Relaxed structures from a DFT study of the etch step (*Ge)2(*SiH)Ge• + HCl(g) → (*Ge)2(*SiH)GeCl + H(g) (the dangling bond taking Cl from HCl) on Si0.5Ge0.5(100)-(2×1), with one H on each dimer atom

They can include metastable forms, forms that only their symmetry keeps from distorting, and reference structures, such as a clean host or a free molecule. Many lattices were held, and may come from another functional. Learned potentials proposed many of the starting structures, and made any amorphous part.

A slab (1 Cl, 28 Ge, 24 H and 28 Si atoms, net moment 1 μB), relaxed in r2SCAN+rVV10 with the first 32 atoms held:
81
Lattice="11.0667 0 0 0 11.0667 0 0 0 27.5" pbc="T T F"
H 3.598 0.842 6.015
H 9.121 0.841 6.005
H 4.704 1.916 6.021
H 10.257 1.954 6.036
H 0.807 3.582 6.037
H 6.372 3.599 6.017
H 1.93 4.685 6.029
H 7.483 4.721 6.046
H 9.133 6.326 6.044
H 3.584 6.371 6
H 4.724 7.489 6.036
H 10.237 7.505 6.044
H 0.831 9.102 6.049
H 6.342 9.119 6.042
H 1.928 10.234 6.017
H 7.467 10.225 6.018
Ge 2.767 0 6.959
Ge 8.3 0 6.959
Si 0 2.767 6.959
Ge 5.533 2.767 6.959
Ge 2.767 5.533 6.959
Si 8.3 5.533 6.959
Si 0 8.3 6.959
Si 5.533 8.3 6.959
Si 1.383 1.383 8.343
Ge 6.917 1.383 8.343
Si 4.15 4.15 8.343
Ge 9.683 4.15 8.343
Si 1.383 6.917 8.343
Si 6.917 6.917 8.343
Ge 4.15 9.683 8.343
Ge 9.683 9.683 8.343
Si 2.723 2.807 9.673
Si 0.052 5.511 9.705
Ge 5.534 5.533 9.727
Ge 2.754 8.281 9.745
Si 8.256 8.3 9.687
Si 5.548 11.049 9.719
Ge 11.064 0.048 9.764
Ge 8.334 2.742 9.793
Ge 4.116 1.386 10.994
Ge 9.663 6.897 10.992
Si 1.363 4.121 11.134
Si 6.939 4.167 11.073
Si 1.397 9.707 11.061
Si 9.719 1.402 11.239
Ge 4.16 6.919 11.229
Ge 6.907 9.667 11.17
Ge 5.535 2.787 12.383
Si 8.274 5.543 12.379
Ge 11.05 8.329 12.363
Si 2.765 11.058 12.367
Si 0.039 2.764 12.593
Ge 2.716 5.489 12.615
Si 5.538 8.309 12.645
Ge 8.345 11.059 12.642
Si 1.449 1.279 13.838
Si 4.08 9.77 13.838
Ge 6.837 1.432 13.949
Ge 9.637 4.231 13.88
Si 6.983 6.848 13.853
Ge 1.277 6.983 13.926
Si 9.782 9.609 13.919
Ge 4.217 4.092 13.963
Si 5.001 0.438 15.115
Ge 3.27 2.166 15.14
Si 6.055 5.098 15.126
Ge 8.794 7.79 15.129
Ge 2.269 8.863 15.124
Si 0.512 10.574 15.083
Ge 7.768 3.329 15.19
Si 10.522 6.06 15.15
H 5.343 0.025 16.507
H 5.704 5.52 16.513
H 0.178 10.952 16.484
H 2.86 2.5 16.605
H 10.872 5.698 16.55
H 8.367 8.168 16.566
H 2.671 8.523 16.577
H 1.058 2.595 17.085
Cl 10.889 2.737 17.425

A slab (1 Cl, 28 Ge, 24 H and 28 Si atoms, net moment 1 μB), relaxed in r2SCAN+rVV10 with the first 32 atoms held:
81
Lattice="11.0667 0 0 0 11.0667 0 0 0 27.5" pbc="T T F"
H 3.598 0.842 6.015
H 9.121 0.841 6.005
H 4.704 1.916 6.021
H 10.257 1.954 6.036
H 0.807 3.582 6.037
H 6.372 3.599 6.017
H 1.93 4.685 6.029
H 7.483 4.721 6.046
H 9.133 6.326 6.044
H 3.584 6.371 6
H 4.724 7.489 6.036
H 10.237 7.505 6.044
H 0.831 9.102 6.049
H 6.342 9.119 6.042
H 1.928 10.234 6.017
H 7.467 10.225 6.018
Ge 2.767 0 6.959
Ge 8.3 0 6.959
Si 0 2.767 6.959
Ge 5.533 2.767 6.959
Ge 2.767 5.533 6.959
Si 8.3 5.533 6.959
Si 0 8.3 6.959
Si 5.533 8.3 6.959
Si 1.383 1.383 8.343
Ge 6.917 1.383 8.343
Si 4.15 4.15 8.343
Ge 9.683 4.15 8.343
Si 1.383 6.917 8.343
Si 6.917 6.917 8.343
Ge 4.15 9.683 8.343
Ge 9.683 9.683 8.343
Si 2.724 2.808 9.672
Si 0.054 5.511 9.706
Ge 5.532 5.535 9.726
Ge 2.754 8.28 9.747
Si 8.256 8.3 9.687
Si 5.55 11.047 9.719
Ge -0.001 0.045 9.765
Ge 8.334 2.74 9.793
Ge 4.114 1.384 10.991
Ge 9.665 6.9 10.991
Si 1.369 4.124 11.134
Si 6.935 4.165 11.068
Si 1.397 9.703 11.067
Si 9.718 1.397 11.237
Ge 4.16 6.919 11.233
Ge 6.905 9.661 11.173
Ge 5.531 2.778 12.375
Si 8.273 5.547 12.366
Ge 11.05 8.325 12.375
Si 2.767 11.056 12.37
Si 0.047 2.757 12.581
Ge 2.722 5.489 12.625
Ge 8.346 11.047 12.64
Si 5.535 8.309 12.655
Si 1.457 1.283 13.837
Ge 9.656 4.246 13.848
Ge 6.813 1.404 13.933
Si 6.987 6.845 13.858
Ge 1.28 6.983 13.942
Si 9.781 9.606 13.932
Si 4.076 9.774 13.851
Ge 4.215 4.075 13.965
Si 4.984 0.445 15.138
Ge 7.756 3.333 15.095
Si 6.045 5.098 15.128
Ge 8.797 7.782 15.147
Ge 2.257 8.876 15.14
Si 0.502 10.596 15.091
Ge 3.253 2.174 15.171
Si 10.524 6.048 15.164
H 5.348 0.027 16.521
H 5.746 5.469 16.54
H 0.159 11.009 16.482
H 2.826 2.522 16.612
H 10.866 5.636 16.553
H 8.365 8.155 16.581
H 2.664 8.532 16.59
Cl 8.343 2.84 17.155
H 9.176 1.953 19.476

A slab (1 Cl, 28 Ge, 24 H and 28 Si atoms, net moment 1 μB), relaxed in r2SCAN+rVV10 with the first 32 atoms held:
81
Lattice="11.0667 0 0 0 11.0667 0 0 0 27.5" pbc="T T F"
H 3.598 0.842 6.015
H 9.121 0.841 6.005
H 4.704 1.916 6.021
H 10.257 1.954 6.036
H 0.807 3.582 6.037
H 6.372 3.599 6.017
H 1.93 4.685 6.029
H 7.483 4.721 6.046
H 9.133 6.326 6.044
H 3.584 6.371 6
H 4.724 7.489 6.036
H 10.237 7.505 6.044
H 0.831 9.102 6.049
H 6.342 9.119 6.042
H 1.928 10.234 6.017
H 7.467 10.225 6.018
Ge 2.767 0 6.959
Ge 8.3 0 6.959
Si 0 2.767 6.959
Ge 5.533 2.767 6.959
Ge 2.767 5.533 6.959
Si 8.3 5.533 6.959
Si 0 8.3 6.959
Si 5.533 8.3 6.959
Si 1.383 1.383 8.343
Ge 6.917 1.383 8.343
Si 4.15 4.15 8.343
Ge 9.683 4.15 8.343
Si 1.383 6.917 8.343
Si 6.917 6.917 8.343
Ge 4.15 9.683 8.343
Ge 9.683 9.683 8.343
Si 2.725 2.808 9.673
Si 0.054 5.509 9.705
Ge 5.532 5.535 9.726
Ge 2.754 8.28 9.746
Si 8.256 8.299 9.687
Si 5.55 11.047 9.719
Ge 11.065 0.046 9.763
Ge 8.335 2.74 9.793
Ge 4.112 1.38 10.994
Ge 9.667 6.899 10.99
Si 1.367 4.122 11.135
Si 6.935 4.164 11.068
Si 1.397 9.706 11.064
Si 9.72 1.4 11.237
Ge 4.159 6.919 11.231
Ge 6.905 9.663 11.171
Ge 5.528 2.789 12.379
Si 8.265 5.55 12.366
Ge 11.053 8.326 12.366
Si 2.76 11.058 12.373
Si 0.046 2.757 12.588
Ge 2.721 5.488 12.62
Si 5.534 8.311 12.65
Ge 8.349 11.052 12.639
Si 1.452 1.282 13.849
Ge 9.644 4.24 13.849
Si 4.078 9.774 13.844
Ge 6.829 1.418 13.937
Si 6.982 6.849 13.854
Ge 1.282 6.982 13.931
Si 9.785 9.606 13.923
Ge 4.21 4.078 13.969
Si 4.989 0.448 15.12
Ge 7.763 3.33 15.136
Si 6.052 5.092 15.118
Si 10.522 6.054 15.145
Ge 8.796 7.785 15.131
Ge 2.265 8.867 15.131
Si 0.508 10.58 15.092
Ge 3.254 2.173 15.174
H 5.357 0.027 16.503
H 5.727 5.492 16.517
H 10.862 5.659 16.539
H 0.167 10.957 16.49
H 2.837 2.513 16.62
H 8.367 8.157 16.568
H 2.671 8.521 16.581
H 9.393 2.896 16.815
Cl 10.495 2.671 17.49

A slab (1 Cl, 28 Ge, 24 H and 28 Si atoms, net moment 1 μB), relaxed in r2SCAN+rVV10 with the first 32 atoms held:
81
Lattice="11.0667 0 0 0 11.0667 0 0 0 27.5" pbc="T T F"
H 3.598 0.842 6.015
H 9.121 0.841 6.005
H 4.704 1.916 6.021
H 10.257 1.954 6.036
H 0.807 3.582 6.037
H 6.372 3.599 6.017
H 1.93 4.685 6.029
H 7.483 4.721 6.046
H 9.133 6.326 6.044
H 3.584 6.371 6
H 4.724 7.489 6.036
H 10.237 7.505 6.044
H 0.831 9.102 6.049
H 6.342 9.119 6.042
H 1.928 10.234 6.017
H 7.467 10.225 6.018
Ge 2.767 0 6.959
Ge 8.3 0 6.959
Si 0 2.767 6.959
Ge 5.533 2.767 6.959
Ge 2.767 5.533 6.959
Si 8.3 5.533 6.959
Si 0 8.3 6.959
Si 5.533 8.3 6.959
Si 1.383 1.383 8.343
Ge 6.917 1.383 8.343
Si 4.15 4.15 8.343
Ge 9.683 4.15 8.343
Si 1.383 6.917 8.343
Si 6.917 6.917 8.343
Ge 4.15 9.683 8.343
Ge 9.683 9.683 8.343
Si 2.724 2.808 9.672
Si 0.052 5.513 9.706
Ge 5.534 5.533 9.726
Ge 2.754 8.279 9.746
Si 8.257 8.299 9.689
Si 5.552 11.047 9.718
Ge 11.063 0.046 9.763
Ge 8.333 2.74 9.793
Ge 4.116 1.383 10.988
Ge 9.664 6.899 10.996
Si 1.365 4.123 11.132
Si 6.935 4.163 11.071
Si 1.393 9.702 11.062
Si 9.714 1.396 11.239
Ge 4.162 6.92 11.229
Ge 6.91 9.667 11.174
Ge 5.531 2.783 12.381
Si 8.268 5.544 12.373
Ge 11.046 8.332 12.376
Si 2.765 11.054 12.357
Si 0.039 2.759 12.581
Ge 2.722 5.488 12.615
Si 5.539 8.311 12.647
Ge 8.341 11.057 12.654
Si 1.458 1.285 13.822
Si 4.081 9.777 13.834
Ge 9.633 4.222 13.861
Si 6.982 6.847 13.856
Ge 1.283 6.981 13.931
Si 9.782 9.614 13.942
Ge 6.827 1.431 13.952
Ge 4.214 4.084 13.963
Si 4.98 0.451 15.118
Si 6.053 5.093 15.121
Si 10.525 6.04 15.141
Ge 8.801 7.775 15.136
Ge 2.274 8.868 15.122
Si 0.526 10.589 15.079
Ge 3.249 2.177 15.154
Ge 7.767 3.328 15.185
H 5.309 0.028 16.508
H 5.707 5.51 16.511
H 10.865 5.64 16.537
H 0.229 10.998 16.482
H 2.813 2.511 16.599
H 8.374 8.128 16.581
H 2.677 8.534 16.577
Cl 8.364 0.365 17.276
H 8.987 10.436 17.787

A slab (1 Cl, 28 Ge, 24 H and 28 Si atoms, net moment 1 μB), relaxed in r2SCAN+rVV10 with the first 32 atoms held:
81
Lattice="11.0667 0 0 0 11.0667 0 0 0 27.5" pbc="T T F"
H 3.598 0.842 6.015
H 9.121 0.841 6.005
H 4.704 1.916 6.021
H 10.257 1.954 6.036
H 0.807 3.582 6.037
H 6.372 3.599 6.016
H 1.93 4.685 6.029
H 7.483 4.721 6.046
H 9.133 6.326 6.044
H 3.584 6.371 6
H 4.724 7.489 6.036
H 10.237 7.505 6.044
H 0.831 9.102 6.049
H 6.342 9.119 6.042
H 1.928 10.234 6.016
H 7.467 10.225 6.018
Ge 2.767 0 6.959
Ge 8.3 0 6.959
Si 0 2.767 6.959
Ge 5.533 2.767 6.959
Ge 2.767 5.533 6.959
Si 8.3 5.533 6.959
Si 0 8.3 6.959
Si 5.533 8.3 6.959
Si 1.383 1.383 8.343
Ge 6.917 1.383 8.343
Si 4.15 4.15 8.343
Ge 9.683 4.15 8.343
Si 1.383 6.917 8.343
Si 6.917 6.917 8.343
Ge 4.15 9.683 8.343
Ge 9.683 9.683 8.343
Si 2.724 2.809 9.673
Si 0.054 5.511 9.705
Ge 5.531 5.535 9.726
Ge 2.753 8.28 9.746
Si 8.256 8.299 9.689
Si 5.55 11.046 9.718
Ge 11.065 0.046 9.763
Ge 8.333 2.74 9.792
Ge 4.112 1.379 10.99
Ge 9.667 6.899 10.992
Si 1.367 4.125 11.134
Si 6.934 4.165 11.068
Si 1.395 9.703 11.063
Si 9.717 1.398 11.236
Ge 4.16 6.921 11.23
Ge 6.904 9.663 11.173
Ge 5.526 2.788 12.375
Si 8.265 5.549 12.367
Ge 11.052 8.327 12.374
Si 2.763 11.053 12.366
Si 0.042 2.76 12.58
Ge 2.722 5.492 12.621
Ge 8.344 11.053 12.641
Si 5.534 8.309 12.653
Si 1.456 1.285 13.831
Ge 9.637 4.232 13.85
Si 4.076 9.775 13.846
Ge 6.827 1.426 13.935
Si 6.982 6.846 13.857
Ge 1.283 6.985 13.94
Si 9.781 9.608 13.929
Ge 4.214 4.083 13.967
Si 4.99 0.451 15.117
Si 6.061 5.085 15.119
Si 10.521 6.044 15.143
Ge 8.797 7.78 15.139
Ge 2.26 8.878 15.139
Si 0.504 10.597 15.085
Ge 3.254 2.175 15.162
Ge 7.774 3.321 15.159
H 5.353 0.035 16.503
H 5.722 5.49 16.514
H 10.858 5.631 16.536
H 0.161 11.013 16.477
H 2.824 2.511 16.607
H 8.369 8.149 16.577
H 2.665 8.539 16.593
Cl 7.985 3.54 18.681
H 7.975 3.705 19.952

A slab (1 Cl, 28 Ge, 24 H and 28 Si atoms, net moment 1 μB), relaxed in r2SCAN+rVV10 with the first 32 atoms held:
81
Lattice="11.0667 0 0 0 11.0667 0 0 0 27.5" pbc="T T F"
H 3.598 0.842 6.015
H 9.121 0.841 6.005
H 4.704 1.916 6.021
H 10.257 1.954 6.036
H 0.807 3.582 6.037
H 6.372 3.599 6.017
H 1.93 4.685 6.029
H 7.483 4.721 6.046
H 9.133 6.326 6.044
H 3.584 6.371 6
H 4.724 7.489 6.036
H 10.237 7.505 6.044
H 0.831 9.102 6.049
H 6.342 9.119 6.042
H 1.928 10.234 6.017
H 7.467 10.225 6.018
Ge 2.767 0 6.959
Ge 8.3 0 6.959
Si 0 2.767 6.959
Ge 5.533 2.767 6.959
Ge 2.767 5.533 6.959
Si 8.3 5.533 6.959
Si 0 8.3 6.959
Si 5.533 8.3 6.959
Si 1.383 1.383 8.343
Ge 6.917 1.383 8.343
Si 4.15 4.15 8.343
Ge 9.683 4.15 8.343
Si 1.383 6.917 8.343
Si 6.917 6.917 8.343
Ge 4.15 9.683 8.343
Ge 9.683 9.683 8.343
Si 2.724 2.808 9.673
Si 0.053 5.51 9.705
Ge 5.532 5.534 9.726
Ge 2.753 8.281 9.746
Si 8.255 8.301 9.688
Si 5.549 11.048 9.719
Ge 11.064 0.047 9.763
Ge 8.333 2.74 9.792
Ge 4.111 1.381 10.994
Ge 9.665 6.898 10.989
Si 1.366 4.121 11.135
Si 6.934 4.163 11.069
Si 1.396 9.706 11.062
Si 9.718 1.401 11.238
Ge 4.158 6.919 11.23
Ge 6.904 9.665 11.172
Ge 5.528 2.787 12.38
Si 8.265 5.548 12.367
Ge 11.051 8.327 12.365
Si 2.758 11.058 12.372
Si 0.044 2.757 12.589
Ge 2.719 5.487 12.619
Si 5.533 8.31 12.649
Ge 8.347 11.054 12.64
Si 1.45 1.282 13.849
Si 4.075 9.773 13.842
Ge 6.827 1.418 13.942
Ge 9.641 4.238 13.854
Si 6.98 6.848 13.852
Ge 1.28 6.982 13.929
Si 9.783 9.606 13.922
Ge 4.207 4.078 13.969
Si 4.986 0.446 15.12
Ge 7.757 3.331 15.145
Si 6.046 5.095 15.119
Si 10.52 6.055 15.145
Ge 8.794 7.785 15.129
Ge 2.264 8.866 15.129
Si 0.507 10.578 15.091
Ge 3.252 2.172 15.173
H 5.35 0.023 16.503
H 5.716 5.501 16.515
H 10.861 5.671 16.541
H 0.169 10.952 16.49
H 2.836 2.512 16.619
H 8.365 8.155 16.566
H 2.669 8.521 16.58
H 9.482 2.908 16.789
Cl 10.6 2.687 17.432
